DFT results

NbO2, sheet | PBEsol | mean nearest-neighbor separation 2.064 Å | vertical distance between the top and bottom atoms 2.340 Å | a-axis lattice constant 2.946 Å | average distance from the O site to its 3 nearest neighbors 2.064 Å
Fe4PtNi5 (P2/m), -4.5% biaxial strain in the (100) plane, other dimensions held | PBEsol | mean nearest-neighbor separation 2.374 Å | minimum first-shell coordination distance d_min of Ni 2.343 Å | first-shell Ni bond distance (max.) 2.569 Å
CaSn (Cmcm) | WC (remark: doubtful) | average band velocity magnitude at E_F 4.147 10⁵ m/s
HfV3O8 (Pmmm) | PBEsol | V/N 11 Å³ per atom